Simulation summary

formula	space group	system	theory	remark	result
IrLuO$_{4}$	P2/c, No. 13	-	r²SCAN	-	volume 12.1 Å³ per atom
CrAlCoBSe$_{6}$	R3, No. 146	-	r²SCAN	-	density 5.44 g/cm³; energy above competing phases 86 meV/atom; cohesive energy 3.85 eV/atom; states at Fermi level 0.28 per eV per atom
α-anhydrous magnesium sulfate	-	-	G0W0 from r²SCAN, before the exciton	-	calculated band gap by G0W0, before the exciton 9.80 eV
ScFeGeSe$_{5}$	Pmn2$_{1}$, No. 31	-	r²SCAN+rVV10	-	net magnetic moment 0.00 μB per atom
MnNiP	P-62m	-	r²SCAN	-	volume 11.8 Å³ per atom
VCrTe$_{4}$	P2$_{1}$/c, No. 14	-	r²SCAN+rVV10	-	formation energy -0.45 eV per atom
MnFeRu4Sn2	P4/mmm	-	r²SCAN	-	net magnetic moment 0.00 μB per atom
PbGa$_{4}$LiAs$_{3}$	P$\bar{4}$3m, No. 215	(100) face	r²SCAN	-	surface energy 0.46 J/m²
ZnCo	Pnma, No. 62	(100) face	GGA-PBEsol	-	surface energy 1.66 J/m²
CoLa$_{2}$Sb$_{3}$	P2$_{1}$/m, No. 11	-	r²SCAN+rVV10	the magnetic order is undecided	largest atomic moment 2.02 μB; magnetisation 0.13 T; size of the spin polarisation at Fermi level 20 %; lead of parallel spins over the best other order 0.0 meV per magnetic atom
MoCrO$_{4}$	I4$_{1}$md, No. 109	-	r²SCAN+U	-	largest atomic moment 2.41 μB; magnetisation 0.73 T; lead of parallel spins over the best other order 22.5 meV per magnetic atom
Pd$_{12}$NiLi$_{3}$B$_{2}$	Cm, No. 8	-	r²SCAN	-	formation energy -0.30 eV per atom